First-principles data

Compound	System	Functional	Remark	Result
Si0.5Ge0.5(100)-(2×1) fully H-terminated on the dimers, with 4.9 Cl per nm² on former H sites	recoil ejection of GeCl from the surface, outward-normal kick to the whole GeCl group, 2 Ge-Ge and 1 Ge-Si bonds to the surface, Ge 2.06 Å below the highest atom, 1.22 nm² cell, 0 K	r²SCAN	not checked against measurements	frozen-fragment dissociation energy for loss of neutral GeCl 5.09 eV
rearranged form of bare monoclinic HfO2(001), then modified (O replaced by 2 F: 11.4 per nm²)	recoil ejection of HfF from the surface, kick along the outward normal to the group HfF as a whole with ligands that it shared with its neighbours, which has 3 Hf-O, 3 Hf-F and 1 F-Hf bonds to the surface and whose Hf lies 1.41 Å below the highest atom, 1.06 nm² cell at 0 K	PBEsol on r2SCAN geometries	not checked against measurements	frozen-fragment dissociation energy for loss of neutral HfF 22.45 eV
slab of Si(100)-(2×1) with each dimer atom capped by one H and 5.1 caps per nm² subsequently exchanged for Br	recoil ejection of SiBr from the surface, 1.18 nm² cell, 0 K, initial velocity along the outward normal given to the whole SiBr unit, which is anchored by 3 Si-Si bonds and whose Si sits 2.08 Å below the top atom	r²SCAN	this method missed its lab check on differences between elements' cohesive energies	frozen-fragment dissociation energy for loss of neutral SiBr 6.23 eV
Mo(110), with half a layer of O in threefold hollows (2×1), then modified (added F: 3.6 per nm²)	recoil ejection of F from the surface, momentum imparted along the outward normal to the topmost atom, F, held to the surface by 3 F-Mo bonds, 1.12 nm² surface cell at 0 K	RPBE on r2SCAN geometries	the same calculation in r2SCAN missed its lab check on differences between elements' cohesive energies	frozen-geometry removal energy E_rem of neutral F 4.46 eV